DFT results

- tetragonal yttrium platinum silicide Y2Pt5Si2 in P4/mmm, #123, neutral yttrium vacancy (V_{Y}) (12-fold site), 36-atom cell, from the pure elements: r2SCAN meta-GGA formation enthalpy 4.9 eV
- monoclinic Ni-Au compound NiAu5 in C2/m, #12: PET-OMat-S (machine-learned potential) bulk modulus 142 GPa
- tetragonal hafnium zirconium niobium nitride Hf2ZrNbN4 in I-4m2, #119: PET-OMAD-S (machine-learned potential) (remark: without LO-TO splitting) ω_max(Γ) 552 cm-1
- tetragonal Sr-Mg-In compound Sr3MgIn2 (110) surface in P4/mmm, #123, 8.6 Å film: DFT (PBEsol) work function Φ 3.1 eV
- hexagonal samarium palladium phosphide SmPdP in P63/mmc, #194: DFT (PBEsol) a 4.129 Å, cell length c 7.936 Å, ρ_calc 8.155 g/cm3, average nearest-neighbor distance ⟨dNN⟩ 2.623 Å, shortest interatomic contact 2.384 Å [experimental value: a = 4.198, c = 7.576 Å (Ni2In type)]
- zinc-blende BP in F-43m, Cr substituting for B, 1 in 27: r2SCAN+rVV10 energy of substitution 3.9 eV
- trigonal Nb3V2C2N3 in P3m1, #156: HISS DOS within ~0.4 eV of EF 0.364 states/eV per atom
- tetragonal Y-Ti-Ru compound YTi2Ru3 (110) surface in P4/mmm, #123, 4.4 Å film: DFT (PBEsol) work function Φ 4.1 eV
- rhombohedral titanium tin telluride Ti4SnTe8 in R-3m, #166, neutral titanium vacancy (V_{Ti}) (site 2 of 2), 26-atom cell: r2SCAN meta-GGA mean radial displacement of the defect's first coordination shell (positive outward) 0.028 Å, largest displacement magnitude among host-lattice atoms 0.207 Å
- tetragonal Zr-Co-Au compound Zr3Co2Au in P4/mmm, #123, neutral zirconium vacancy (V_{Zr}) (13-fold site), 24-atom cell: PBEsol+DMFT highest long-lived on-site d-electron moment in the paramagnetic (PM) phase 0.493 μ_B, instantaneous d-shell moment (maximum over sites) 1.507 μ_B
- anti-CdI2-type Ti2O: vdW-DF3-opt2 DOS within ~0.4 eV of EF 0.419 states/eV per atom
- hexagonal Sc-Ru-Ir-Al compound Sc3Ru2IrAl3 (10-10) surface in P-62m, #189, 5.9 Å film: HSE06 hybrid DFT DOS within ~0.2 eV of EF 0.437 states/eV per atom
- orthorhombic tin zinc oxide Sn7ZnO8 in Amm2, #38, neutral tin vacancy (V_{Sn}) (site 5 of 5), 32-atom cell, from the pure elements: PET-OMat-S+D3(BJ) (machine-learned potential) formation enthalpy 3.3 eV
- monoclinic Pd-Au-In compound PdAu3In2 in C2/m, #12: DFT (PBEsol) volume per atom 18 Å³/atom
- MgSc2Au4Al in R-3m, neutral Mg vacancy, 32-atom cell: r2SCAN meta-GGA mean radial displacement of the defect's first coordination shell (positive outward) 0.041 Å, largest displacement magnitude among host-lattice atoms 0.073 Å
- orthorhombic lanthanum cobalt platinum germanide La2CoPtGe4 (110) surface in Amm2, #38, 4.6 Å film: r2SCAN meta-GGA specific surface energy 1.2 J m⁻²